Calculated properties

When Pb4Se4SnTe(11-20) (R3m, rhombohedral) (4.3 Å film) is calculated with PW91, the valence band maximum below the vacuum level is 4.65 eV.
When ordered Sc0.5Ga0.5N(11-20) (P3m1, trigonal) (5.0 Å film) is calculated with DFT-HSE06, the valence band maximum below the vacuum level is 5.07 eV.
We ran HSEsol on w-BN(11-20) (10.2 Å film) and found that its valence band maximum below the vacuum level is 7.64 eV.
We ran DFT-PBEsol on CaF2(0 1 0) (Pmc2_1, orthorhombic) (4.2 Å film) and found that its valence band maximum below the vacuum level is 8.41 eV. Experimentally, CaF2 (Fm-3m) has an ionisation energy of 11.96 eV (printed as work function, Fermi energy plus half the gap).
We ran DFT-r2SCAN on ordered Ge0.25Si0.75(11-20) (R3m, rhombohedral) (7.8 Å film, hydrogen-capped) and found that its valence band maximum below the vacuum level is 4.83 eV.
When O2Si(0 1 0) (Pna2_1, orthorhombic) (17.8 Å film) is calculated with DFT (LDA), the valence band maximum below the vacuum level is 8.41 eV. Experiment gives O2Si (amorphous) an ionisation energy of 9.4 eV.
When ordered GaP0.5As0.5(11-20) (P3m1, trigonal) (5.9 Å film) is calculated with DFT-PBE, the valence band maximum below the vacuum level is 5.44 eV.
When a 2D sheet of SSeW (P-3m1, trigonal) (4 layers) is calculated with DFT-PBE, the valence band maximum below the vacuum level is 4.40 eV.
We ran PBE+D3(BJ) on a 2D sheet of ordered InSe0.5S0.5 (R3m, rhombohedral) (4 layers) (remark: doubtful) and found that its valence band maximum below the vacuum level is 5.93 eV.
We ran DFT-PBEsol on a thin (101)-oriented layer of InRbTe2 (about 8 Å thick, with K for the outermost Rb) and found that its valence band maximum below the vacuum level is 4.78 eV.
We ran PBE0@PBE on BCsSe3(0 0 1) (P2_1/c, monoclinic) (8.9 Å film) and found that its valence band maximum below the vacuum level is 5.59 eV.
When the (11-20) surface of SnGeSeTe (R3m) (6.3 Å film) is calculated with DFT-PBEsol, the valence band maximum below the vacuum level is 4.54 eV.
When Sc2Si3Y2(11-20) (P-6m2, hexagonal) (4.7 Å film) is calculated with DFT-PBE, the valence band maximum below the vacuum level is 2.86 eV.
We ran DFT-PBE on ordered CdS0.8Se0.2(1 0 0) (Imm2, orthorhombic) (8.3 Å film) and found that its valence band maximum below the vacuum level is 5.97 eV.
When ordered Zr0.5Ti0.5O2(0 1 0) (P2_12_12, orthorhombic) (10.3 Å film) is calculated with DFT-HSE06, the valence band maximum below the vacuum level is 7.74 eV.
We ran DFT-PBE on In2NSb(11-20) (R3m, rhombohedral) (3.9 Å film) and found that its valence band maximum below the vacuum level is 4.74 eV.
When ordered In0.5Ga0.5As0.5Sb0.5(11-20) (R3m, rhombohedral) (4.4 Å film) is calculated with DFT (LDA), the valence band maximum below the vacuum level is 5.16 eV.
We ran HSE06@PBE on α-ClCs(1 1 0) (17.3 Å film) and found that its valence band maximum below the vacuum level is 6.43 eV. Measurements on ClCs (Pm-3m) find an ionisation energy of 7.71 eV (photoelectric threshold).
We ran DFT-PBEsol on O3Y2(0 1 0) (Pccn, orthorhombic) (12.1 Å film) and found that its valence band maximum below the vacuum level is 4.14 eV.
When a (0001) film of Al2O3 (about 13 Å thick, with Ga for the outermost Al) is calculated with DFT-PBEsol, the valence band maximum below the vacuum level is 6.34 eV.
When rutile GeO2(1 0 0) (P4_2/mnm, tetragonal) (6.6 Å film) is calculated with DFT-PBEsol, the valence band maximum below the vacuum level is 8.47 eV.
When a 2D sheet of GaIn2Se3 is calculated with PBE+D3 (remark: doubtful), the valence band maximum below the vacuum level is 5.61 eV.
When a 2D sheet of F4V is calculated with DFT (LDA), the valence band maximum below the vacuum level is 7.33 eV.
We ran rev-vdW-DF2 on a 2D sheet of Hf3S4Se2 (C2/m, monoclinic) (1 layer) and found that its valence band maximum below the vacuum level is 6.14 eV.